First-principles data

- monoclinic Fe<sub>7</sub>Ni<sub>2</sub>Pt<sub>3</sub> (space group P2/m), neutral oxygen interstitial defect, 24-atom host supercell: HISS density of states within about 0.4 eV of the Fermi level 0.295 states/eV per atom, spin polarisation near the Fermi level -44.96 %, net spin moment of the cell 49.75 μB, largest spin moment on one atom 3.406 μB
- tetragonal CrMoPt<sub>14</sub> (space group P4/mmm): BEEF-vdW density of states within about 0.4 eV of the Fermi level 1.134 states/eV per atom, spin polarisation near the Fermi level 15.15 %, largest spin moment on one atom 2.706 μB
- Y5Au2Sb (space group I4/mcm): BEEF-vdW density of states within about 0.4 eV of the Fermi level 0.960 states/eV per atom
- monoclinic As<sub>3</sub>GaIn<sub>4</sub>N<sub>2</sub> (space group C2/m): DFT-PBEsol density of states within about 0.4 eV of the Fermi level 0.354 states/eV per atom